DFT results

## 3R-MoS2 (space group R3m)
r2SCAN+rVV10 results
energy difference ΔE (non-polar reference minus polar structure): 292 meV per atom

## SrYAgTe3 (space group Pnma)
r2SCAN+rVV10 results
√⟨u_a²⟩ of Ag at 298 K: 0.144 angstrom
Ag rms displacement from equilibrium along b, ⟨u_b²⟩^(1/2), at 298 K: 0.134 angstrom
u_rms of Ag along c at 298 K: 0.141 angstrom
√⟨u_a²⟩ of Sr at 298 K: 0.116 angstrom
Sr rms displacement from equilibrium along b, ⟨u_b²⟩^(1/2), at 298 K: 0.100 angstrom
u_rms of Sr along c at 298 K: 0.150 angstrom

## Sr2CaMgSe4 (space group P2/m)
r2SCAN+rVV10 and r2SCAN results
hole Fröhlich parameter αh: 1.94
hole polaron binding energy: 59 meV
polaronic hole mass: 0.82 m₀
average energy of the polar longitudinal-optic modes: 29 meV

## ordered Ba0.5Sr0.5AgSeF (space group P4mm)
r2SCAN results
u_rms of Ag along c at 298 K: 0.143 angstrom
298 K rms displacement ⟨u_⊥c²⟩^(1/2) of silver atoms: 0.150 angstrom
u_rms of Ba along c at 298 K: 0.106 angstrom
298 K rms displacement ⟨u_⊥c²⟩^(1/2) of barium atoms: 0.091 angstrom
u_rms of Sr along c at 298 K: 0.107 angstrom
298 K rms displacement ⟨u_⊥c²⟩^(1/2) of strontium atoms: 0.099 angstrom